DFT results

Formula	Space group	Case	Functional	Drude plasma frequency [eV]
Bi2GaI4	P-421m	-	r2SCAN, from the optical spectrum	1.78
ScInO	R3̄m, rhombohedral	-	r2SCAN, from the optical spectrum	4.59
LaNiO₃	R3̄c, rhombohedral	-	r2SCAN, from the optical spectrum	3.02
Na₃SnBi₂	Pmma, orthorhombic	-	r2SCAN+rVV10, from the optical spectrum	7.02
Ho₂Ni₃Si₅	Ibam, orthorhombic	-	r2SCAN, from the optical spectrum	3.38
V2C	P42/mnm	-	r2SCAN, from the optical spectrum	4.10
Cd₂B₉N₉	P1̄, triclinic	-	r2SCAN, from the optical spectrum	3.54
Ba4Ir6O19	I23	wavelength: 633, thickness: 10	r2SCAN, from the optical spectrum	0.93